Calculated properties

Formula	Space group	Functional	Result
Lu7Y8CoO16(O2)8	Cm	r²SCAN	density 7.04 g/cm³; energy above competing phases 66 meV/atom; cohesive energy 6.35 eV/atom
Zr32GeTe31	Cm	r²SCAN	net moment 0.00 μB per atom